Simulation summary

crystal; system; method; remark; result
two-atom system of uncharged Ar and Ni in free space; lowest-energy state found, classical scattering from the repulsive branch, as a function of c.m. collision energy; scalar-relativistic LDA; not checked against measurements; "elastic momentum-transfer cross section Qm at 100 eV 2.97 Å²; elastic momentum-transfer cross section Qm at 300 eV 1.79 Å²; elastic momentum-transfer cross section Qm at 1000 eV 0.966 Å²; elastic momentum-transfer cross section Qm at 3000 eV 0.464 Å²"
an isolated pair of neutral Rh atoms; lowest electronic state found, classical scattering by the repulsive part of the potential, by centre-of-mass energy; scalar-relativistic MP2; "not checked against measurements; less sure, as one determinant describes the pair poorly; far from CCSD(T), as second order isn't enough"; "elastic momentum-transfer cross section Qm at 1000 eV 1.81 Å²; elastic momentum-transfer cross section Qm at 3000 eV 0.994 Å²"
two-atom system of uncharged Sr and Rh in free space; lowest-energy state found, classical scattering from the repulsive branch, as a function of c.m. collision energy; scalar-relativistic MP2; "not checked against measurements; less sure, as one determinant describes the pair poorly; far from CCSD(T), as second order isn't enough"; "elastic momentum-transfer cross section Qm at 100 eV 4.51 Å²; elastic momentum-transfer cross section Qm at 300 eV 3.01 Å²; elastic momentum-transfer cross section Qm at 1000 eV 1.73 Å²; elastic momentum-transfer cross section Qm at 3000 eV 0.901 Å²"
two-atom system of uncharged Mg and Cr in free space; lowest-energy state found, classical scattering from the repulsive branch, as a function of c.m. collision energy; scalar-relativistic MP2; not checked against measurements; "elastic momentum-transfer cross section Qm at 100 eV 3.01 Å²; elastic momentum-transfer cross section Qm at 300 eV 1.64 Å²; elastic momentum-transfer cross section Qm at 1000 eV 0.735 Å²; elastic momentum-transfer cross section Qm at 3000 eV 0.334 Å²"
two-atom system of uncharged Sc and Pt in free space; lowest-energy state found, classical scattering from the repulsive branch, as a function of c.m. collision energy; scalar-relativistic ωB97M-V; not checked against measurements; "elastic momentum-transfer cross section Qm at 100 eV 4.14 Å²; elastic momentum-transfer cross section Qm at 300 eV 2.69 Å²; elastic momentum-transfer cross section Qm at 1000 eV 1.53 Å²; elastic momentum-transfer cross section Qm at 3000 eV 0.819 Å²"
two-atom system of uncharged S and Pt in free space; lowest-energy state found, classical scattering from the repulsive branch, as a function of c.m. collision energy; scalar-relativistic MP2; not checked against measurements; "elastic momentum-transfer cross section Qm at 100 eV 3.95 Å²; elastic momentum-transfer cross section Qm at 300 eV 2.56 Å²; elastic momentum-transfer cross section Qm at 1000 eV 1.39 Å²"
two-atom system of uncharged K and Ta in free space; lowest-energy state found, classical scattering from the repulsive branch, as a function of c.m. collision energy; scalar-relativistic CCSD(T); "not checked against measurements; less sure, as one determinant describes the pair poorly"; "elastic momentum-transfer cross section Qm at 100 eV 4.35 Å²; elastic momentum-transfer cross section Qm at 300 eV 2.64 Å²; elastic momentum-transfer cross section Qm at 1000 eV 1.42 Å²"
two-atom system of uncharged Be and Os in free space; lowest-energy state found, classical scattering from the repulsive branch, as a function of c.m. collision energy; scalar-relativistic LDA; not checked against measurements; "elastic momentum-transfer cross section Qm at 100 eV 2.30 Å²; elastic momentum-transfer cross section Qm at 300 eV 1.32 Å²; elastic momentum-transfer cross section Qm at 1000 eV 0.627 Å²; elastic momentum-transfer cross section Qm at 3000 eV 0.279 Å²"
two-atom system of uncharged Rh and Cs in free space; lowest-energy state found, classical scattering from the repulsive branch, as a function of c.m. collision energy; scalar-relativistic ωB97M-V; not checked against measurements; "elastic momentum-transfer cross section Qm at 100 eV 5.27 Å²; elastic momentum-transfer cross section Qm at 300 eV 3.52 Å²; elastic momentum-transfer cross section Qm at 1000 eV 2.01 Å²; elastic momentum-transfer cross section Qm at 3000 eV 1.09 Å²"
two-atom system of uncharged Cl and Cd in free space; lowest-energy state found, classical scattering from the repulsive branch, as a function of c.m. collision energy; scalar-relativistic Hartree-Fock; "not checked against measurements; the basis may hold a barely bound electron too tightly"; elastic momentum-transfer cross section Qm at 3000 eV 0.638 Å²
an isolated pair of neutral Fe and Ir atoms; lowest electronic state found, classical scattering by the repulsive part of the potential, by centre-of-mass energy; scalar-relativistic ωB97M-V; not checked against measurements; "elastic momentum-transfer cross section Qm at 100 eV 4.00 Å²; elastic momentum-transfer cross section Qm at 300 eV 2.67 Å²; elastic momentum-transfer cross section Qm at 1000 eV 1.57 Å²; elastic momentum-transfer cross section Qm at 3000 eV 0.877 Å²"
two-atom system of uncharged Zn and Rh in free space; lowest-energy state found, classical scattering from the repulsive branch, as a function of c.m. collision energy; scalar-relativistic ωB97M-V; not checked against measurements; "elastic momentum-transfer cross section Qm at 100 eV 4.17 Å²; elastic momentum-transfer cross section Qm at 300 eV 2.62 Å²; elastic momentum-transfer cross section Qm at 1000 eV 1.44 Å²; elastic momentum-transfer cross section Qm at 3000 eV 0.785 Å²"
two-atom system of uncharged Y and Zr in free space; lowest-energy state found, classical scattering from the repulsive branch, as a function of c.m. collision energy; scalar-relativistic ωB97M-V; not checked against measurements; "elastic momentum-transfer cross section Qm at 100 eV 4.91 Å²; elastic momentum-transfer cross section Qm at 300 eV 3.11 Å²; elastic momentum-transfer cross section Qm at 1000 eV 1.66 Å²; elastic momentum-transfer cross section Qm at 3000 eV 0.859 Å²"
an isolated pair of neutral Pt and Pb atoms; lowest electronic state found, classical scattering by the repulsive part of the potential, by centre-of-mass energy; scalar-relativistic PBE0; not checked against measurements; "elastic momentum-transfer cross section Qm at 100 eV 6.11 Å²; elastic momentum-transfer cross section Qm at 300 eV 4.09 Å²; elastic momentum-transfer cross section Qm at 1000 eV 2.41 Å²; elastic momentum-transfer cross section Qm at 3000 eV 1.39 Å²"
an isolated pair of neutral Mg and Ni atoms; lowest electronic state found, classical scattering by the repulsive part of the potential, by centre-of-mass energy; scalar-relativistic LDA; not checked against measurements; "elastic momentum-transfer cross section Qm at 100 eV 2.73 Å²; elastic momentum-transfer cross section Qm at 300 eV 1.63 Å²; elastic momentum-transfer cross section Qm at 1000 eV 0.776 Å²; elastic momentum-transfer cross section Qm at 3000 eV 0.357 Å²"
an isolated pair of neutral Al and Sn atoms; lowest electronic state found, classical scattering by the repulsive part of the potential, by centre-of-mass energy; scalar-relativistic LDA; not checked against measurements; "elastic momentum-transfer cross section Qm at 100 eV 3.78 Å²; elastic momentum-transfer cross section Qm at 300 eV 2.30 Å²; elastic momentum-transfer cross section Qm at 1000 eV 1.17 Å²"